First-principles data

* Al2 Y1 (space group Fd-3m): optB88-vdW density of states within about 0.2 eV of the Fermi level 0.626 states/eV per atom
* AuCu3-type ScIn3 (space group Pm-3m), on the lattice of YIn3: r2SCAN density of states within about 0.2 eV of the Fermi level 0.468 states/eV per atom, mean Fermi velocity 6.390 10⁵ m/s